Computed values

Q: What does HSE06 + transition-state theory with a kT/h prefactor give for a dangling bond on a Si atom bound to one other Si and two O atoms in the vicinity of the SiO2 interface on (110) Si0.75Ge0.25 pseudomorphic to Si (1.4 Å into the amorphous SiO2 from interface 1, total charge 0, reaction: Si-H + H2O → Si-OH + H2) (remark: one path at one site in one model; not checked against measurements)?
A: The log10(kf/s⁻¹) with zero-point energy correction at 125 °C is -6.9 and the log10(kf/s⁻¹) with zero-point energy correction at 400 °C is 1.4.

Q: What does HSE06 + transition-state theory with a kT/h prefactor give for oxygen vacancy near the interface of silicon (001) with HfO2 (0.3 Å into the amorphous HfO2 from interface 1, the upper (001) face of Si against HfO2, total charge +1, reaction: H in the O vacancy → the vacancy + H on a nearby anion) (remark: one path at one site in one model; not checked against measurements)?
A: The log10(kf/s⁻¹) with zero-point energy correction at 125 °C is -12.1, the log10(kf/s⁻¹) with zero-point energy correction at 400 °C is -1.6, the log10 kr (s⁻¹, ZPE-corrected, T = 125 °C) is -12.7 and the log10 kr (s⁻¹, ZPE-corrected, T = 400 °C) is -2.0.

Q: What does HSE06 + transition-state theory with a kT/h prefactor give for a near-interface Si dangling bond with two Si and one Ge back-bonds at SiO2 on Si-strained Si0.5Ge0.5(001) (0.8 Å into the Si0.5Ge0.5 from interface 2, total charge 0, reaction: Si• + HF → Si-F + H) (remark: one path at one site in one model; the bonds that change differ from those named; the released atom ends up bonded, not free; not checked against measurements)?
A: The log10(kf/s⁻¹) with zero-point energy correction at 125 °C is -2.2, the log10(kf/s⁻¹) with zero-point energy correction at 400 °C is 4.2, the log10 kr (s⁻¹, ZPE-corrected, T = 125 °C) is -11.8 and the log10 kr (s⁻¹, ZPE-corrected, T = 400 °C) is -1.5.

Q: What does r2SCAN + transition-state theory with a kT/h prefactor give for oxygen vacancy (V_O) close to the interface between amorphous ZrO2 and amorphous Al2O3 (5.2 Å into the amorphous Al2O3 from interface 1, total charge +1, reaction: H in the O vacancy → the vacancy + H on a nearby anion) (remark: one path at one site in one model; not checked against measurements)?
A: The log10(kf/s⁻¹) with zero-point energy correction at 125 °C is -5.2, the log10(kf/s⁻¹) with zero-point energy correction at 400 °C is 2.4, the log10 kr (s⁻¹, ZPE-corrected, T = 125 °C) is 3.9 and the log10 kr (s⁻¹, ZPE-corrected, T = 400 °C) is 7.8.